First-principles data

GaPd₂ZnSr (space group I4̄m2, No. 119) by WC => density of states within about 0.2 eV of the Fermi energy 0.421 states/eV per atom